First-principles data

Compound & Case & Theory & Remark & Result \\
\hline
single gas-phase pair of neutral Fe and Ir atoms & lowest state found, referenced to the free atoms & scalar-relativistic CCSD(T) & not checked against measurements; lacks spin-orbit coupling, which matters here & interaction energy (1.6 Å apart) 4.603 eV \\
single gas-phase pair of neutral Cl and Ga atoms & lowest state found, referenced to the free atoms & scalar-relativistic r2SCAN & not checked against measurements & interaction energy (0.5 Å apart) 1028.5 eV; interaction energy (0.6 Å apart) 561.6 eV; interaction energy (0.7 Å apart) 316.0 eV; interaction energy (0.8 Å apart) 189.4 eV; interaction energy (0.9 Å apart) 119.6 eV; interaction energy (1 Å apart) 77.51 eV \\
single gas-phase pair of neutral Br and Mo atoms & lowest state found, referenced to the free atoms & scalar-relativistic CCSD(T) & not checked against measurements & interaction energy (0.45 Å apart) 3129.2 eV; interaction energy (0.5 Å apart) 2248.1 eV; interaction energy (0.6 Å apart) 1201.9 eV; interaction energy (0.7 Å apart) 702.7 eV; interaction energy (0.8 Å apart) 438.5 eV; interaction energy (0.9 Å apart) 281.7 eV \\
single gas-phase pair of neutral O and Nb atoms & lowest state found, referenced to the free atoms & scalar-relativistic r2SCAN & not checked against measurements & interaction energy (1 Å apart) 34.32 eV; interaction energy (1.1 Å apart) 16.56 eV; interaction energy (1.2 Å apart) 5.909 eV; interaction energy (1.3 Å apart) -0.568 eV; interaction energy (1.4 Å apart) -4.404 eV \\
single gas-phase pair of neutral Ar and Ag atoms & lowest state found, referenced to the free atoms & scalar-relativistic Hartree-Fock & not checked against measurements & interaction energy (1.2 Å apart) 56.08 eV; interaction energy (1.3 Å apart) 38.32 eV; interaction energy (1.4 Å apart) 26.26 eV; interaction energy (1.5 Å apart) 18.01 eV; interaction energy (1.6 Å apart) 12.39 eV; interaction energy (1.8 Å apart) 5.974 eV \\
single gas-phase pair of neutral Lu and Ir atoms & lowest state found, referenced to the free atoms & scalar-relativistic PBE0 & not checked against measurements & interaction energy (0.45 Å apart) 7242.8 eV; interaction energy (0.5 Å apart) 5089.0 eV; interaction energy (0.6 Å apart) 2575.1 eV; interaction energy (0.7 Å apart) 1386.8 eV; interaction energy (0.8 Å apart) 781.4 eV; interaction energy (0.9 Å apart) 451.1 eV \\
an isolated pair of neutral Ti and Pd atoms & lowest electronic state found, relative to the separate atoms & scalar-relativistic MP2 & not checked against measurements; less sure, as one determinant describes the pair poorly & interaction energy (2 Å apart) -1.660 eV \\
single gas-phase pair of neutral Ni and Ag atoms & lowest state found, referenced to the free atoms & scalar-relativistic Hartree-Fock & not checked against measurements & interaction energy (0.7 Å apart) 591.5 eV; interaction energy (0.8 Å apart) 352.2 eV; interaction energy (0.9 Å apart) 220.9 eV; interaction energy (1 Å apart) 142.3 eV; interaction energy (1.1 Å apart) 92.57 eV; interaction energy (1.2 Å apart) 60.79 eV \\
single gas-phase pair of neutral Y and Xe atoms & lowest state found, referenced to the free atoms & scalar-relativistic LDA & not checked against measurements & interaction energy (0.8 Å apart) 621.8 eV; interaction energy (0.9 Å apart) 399.2 eV; interaction energy (1 Å apart) 268.5 eV; interaction energy (1.1 Å apart) 185.5 eV; interaction energy (1.2 Å apart) 129.9 eV; interaction energy (1.3 Å apart) 91.89 eV \\
single gas-phase pair of neutral Tc and Sn atoms & lowest state found, referenced to the free atoms & scalar-relativistic Hartree-Fock & not checked against measurements & interaction energy (1.4 Å apart) 51.91 eV; interaction energy (1.5 Å apart) 35.00 eV; interaction energy (1.6 Å apart) 23.64 eV; interaction energy (1.8 Å apart) 10.68 eV; interaction energy (2 Å apart) 4.345 eV; interaction energy (2.2 Å apart) 1.190 eV \\
single gas-phase pair of neutral Ga and Zr atoms & lowest state found, referenced to the free atoms & scalar-relativistic LDA & not checked against measurements & interaction energy (1.3 Å apart) 37.14 eV; interaction energy (1.4 Å apart) 23.90 eV; interaction energy (1.5 Å apart) 15.00 eV; interaction energy (1.6 Å apart) 9.004 eV; interaction energy (1.8 Å apart) 2.324 eV; interaction energy (2 Å apart) -0.565 eV \\
single gas-phase pair of neutral Cr and W atoms & lowest state found, referenced to the free atoms & scalar-relativistic MP2 & not checked against measurements; lacks spin-orbit coupling, which matters here; far from CCSD(T), as second order isn't enough & interaction energy (1.4 Å apart) -0.029 eV; interaction energy (1.5 Å apart) -7.813 eV \\
an isolated pair of neutral C and Kr atoms & lowest electronic state found, relative to the separate atoms & scalar-relativistic CCSD(T) & not checked against measurements & interaction energy (0.125 Å apart) 10187.7 eV; interaction energy (0.15 Å apart) 7341.6 eV; interaction energy (0.2 Å apart) 4224.3 eV; interaction energy (0.25 Å apart) 2712.4 eV; interaction energy (0.3 Å apart) 1862.1 eV; interaction energy (0.35 Å apart) 1290.2 eV \\
an isolated pair of neutral Ge and Rb atoms & lowest electronic state found, relative to the separate atoms & scalar-relativistic MP2 & not checked against measurements & interaction energy (0.9 Å apart) 221.2 eV; interaction energy (1 Å apart) 145.2 eV; interaction energy (1.1 Å apart) 97.64 eV; interaction energy (1.2 Å apart) 66.34 eV; interaction energy (1.3 Å apart) 45.31 eV; interaction energy (1.4 Å apart) 31.11 eV \\
single gas-phase pair of neutral Ne and Sb atoms & lowest state found, referenced to the free atoms & scalar-relativistic r2SCAN & not checked against measurements & interaction energy (1.1 Å apart) 56.39 eV; interaction energy (1.2 Å apart) 35.73 eV; interaction energy (1.3 Å apart) 23.05 eV; interaction energy (1.4 Å apart) 15.22 eV; interaction energy (1.5 Å apart) 10.33 eV; interaction energy (1.6 Å apart) 7.236 eV \\
single gas-phase pair of neutral O and Te atoms & lowest state found, referenced to the free atoms & scalar-relativistic r2SCAN & not checked against measurements & interaction energy (1.1 Å apart) 39.48 eV; interaction energy (1.2 Å apart) 21.04 eV; interaction energy (1.3 Å apart) 9.711 eV; interaction energy (1.4 Å apart) 2.944 eV; interaction energy (1.5 Å apart) -0.946 eV; interaction energy (1.6 Å apart) -3.046 eV \\
an isolated pair of neutral Na and Mg atoms & lowest electronic state found, relative to the separate atoms & scalar-relativistic LDA & not checked against measurements & interaction energy (2.4 Å apart) 0.377 eV; interaction energy (2.6 Å apart) 0.041 eV; interaction energy (2.8 Å apart) -0.148 eV; interaction energy (3 Å apart) -0.242 eV \\
single gas-phase pair of neutral Te and Pt atoms & lowest state found, referenced to the free atoms & scalar-relativistic PBE0 & not checked against measurements; lacks spin-orbit coupling, which matters here & interaction energy (1.2 Å apart) 134.5 eV; interaction energy (1.3 Å apart) 85.49 eV; interaction energy (1.4 Å apart) 53.20 eV; interaction energy (1.5 Å apart) 32.34 eV; interaction energy (1.6 Å apart) 18.80 eV; interaction energy (1.8 Å apart) 4.383 eV \\
single gas-phase pair of neutral C and Cs atoms & lowest state found, referenced to the free atoms & scalar-relativistic ωB97M-V & not checked against measurements & interaction energy (0.45 Å apart) 946.8 eV; interaction energy (0.5 Å apart) 707.4 eV; interaction energy (0.6 Å apart) 408.7 eV; interaction energy (0.7 Å apart) 250.4 eV; interaction energy (0.8 Å apart) 161.4 eV; interaction energy (0.9 Å apart) 106.8 eV \\
single gas-phase pair of neutral Be and Pb atoms & lowest state found, referenced to the free atoms & scalar-relativistic MP2 & not checked against measurements; lacks spin-orbit coupling, which matters here & interaction energy (1.4 Å apart) 11.05 eV; interaction energy (1.5 Å apart) 7.406 eV; interaction energy (1.6 Å apart) 4.415 eV; interaction energy (1.8 Å apart) 1.181 eV; interaction energy (2 Å apart) -0.329 eV \\
single gas-phase pair of neutral Sr and Sb atoms & lowest state found, referenced to the free atoms & scalar-relativistic LDA & not checked against measurements & interaction energy (0.3 Å apart) 11305.8 eV; interaction energy (0.35 Å apart) 7752.7 eV; interaction energy (0.4 Å apart) 5363.1 eV; interaction energy (0.45 Å apart) 3804.6 eV; interaction energy (0.5 Å apart) 2796.1 eV; interaction energy (0.6 Å apart) 1619.9 eV \\
single gas-phase pair of neutral Xe and Hg atoms & lowest state found, referenced to the free atoms & scalar-relativistic MP2 & not checked against measurements & interaction energy (2.8 Å apart) 0.730 eV; interaction energy (3 Å apart) 0.360 eV; interaction energy (3.25 Å apart) 0.121 eV; interaction energy (3.5 Å apart) 0.014 eV; interaction energy (3.75 Å apart) -0.028 eV \\
an isolated pair of neutral Ni and Pt atoms & lowest electronic state found, relative to the separate atoms & scalar-relativistic Hartree-Fock & not checked against measurements & interaction energy (0.8 Å apart) 432.7 eV; interaction energy (0.9 Å apart) 257.8 eV \\
single gas-phase pair of neutral Ru and In atoms & lowest state found, referenced to the free atoms & scalar-relativistic ωB97M-V & not checked against measurements & interaction energy (0.8 Å apart) 593.4 eV; interaction energy (0.9 Å apart) 364.4 eV; interaction energy (1 Å apart) 233.5 eV; interaction energy (1.1 Å apart) 152.6 eV; interaction energy (1.2 Å apart) 100.2 eV; interaction energy (1.3 Å apart) 65.68 eV \\
an isolated pair of neutral He and Ne atoms & lowest electronic state found, relative to the separate atoms & scalar-relativistic ωB97M-V & the same calculation in r2SCAN missed its lab check on noble gases' repulsion below 80 eV & interaction energy (0.6 Å apart) 43.66 eV; interaction energy (0.7 Å apart) 31.51 eV; interaction energy (0.8 Å apart) 22.35 eV; interaction energy (0.9 Å apart) 15.34 eV; interaction energy (1 Å apart) 10.29 eV; interaction energy (1.1 Å apart) 6.810 eV \\
an isolated pair of neutral Si and Ge atoms & lowest electronic state found, relative to the separate atoms & scalar-relativistic Hartree-Fock & not checked against measurements & interaction energy (1.8 Å apart) 1.209 eV; interaction energy (2 Å apart) -0.689 eV \\
single gas-phase pair of neutral Na and Pt atoms & lowest state found, referenced to the free atoms & scalar-relativistic r2SCAN & not checked against measurements & interaction energy (0.6 Å apart) 702.2 eV; interaction energy (0.7 Å apart) 411.4 eV; interaction energy (0.8 Å apart) 252.1 eV \\
single gas-phase pair of neutral Rb and Xe atoms & lowest state found, referenced to the free atoms & scalar-relativistic LDA & not checked against measurements & interaction energy (0.3 Å apart) 11535.2 eV; interaction energy (0.35 Å apart) 7884.9 eV; interaction energy (0.4 Å apart) 5419.2 eV; interaction energy (0.45 Å apart) 3856.2 eV; interaction energy (0.5 Å apart) 2850.1 eV; interaction energy (0.6 Å apart) 1664.7 eV \\
single gas-phase pair of neutral Ga and Ta atoms & lowest state found, referenced to the free atoms & scalar-relativistic MP2 & not checked against measurements; lacks spin-orbit coupling, which matters here; less sure, as one determinant describes the pair poorly & interaction energy (1.8 Å apart) 3.963 eV \\
single gas-phase pair of neutral Sc and Ni atoms & lowest state found, referenced to the free atoms & scalar-relativistic ωB97M-V & not checked against measurements & interaction energy (1.8 Å apart) -0.681 eV \\
single gas-phase pair of neutral Mn and Sb atoms & lowest state found, referenced to the free atoms & scalar-relativistic LDA & not checked against measurements & interaction energy (0.3 Å apart) 8083.5 eV; interaction energy (0.35 Å apart) 5452.5 eV; interaction energy (0.4 Å apart) 3815.6 eV; interaction energy (0.45 Å apart) 2758.6 eV; interaction energy (0.5 Å apart) 2014.6 eV; interaction energy (0.6 Å apart) 1077.5 eV \\
an isolated pair of neutral Co and Se atoms & lowest electronic state found, relative to the separate atoms & scalar-relativistic r2SCAN & not checked against measurements; r2SCAN's free Co atom has a configuration that isn't the lowest in CCSD(T) & interaction energy (0.9 Å apart) 166.5 eV; interaction energy (1 Å apart) 98.62 eV; interaction energy (1.1 Å apart) 59.21 eV; interaction energy (1.2 Å apart) 35.90 eV; interaction energy (1.3 Å apart) 21.27 eV; interaction energy (1.4 Å apart) 11.67 eV \\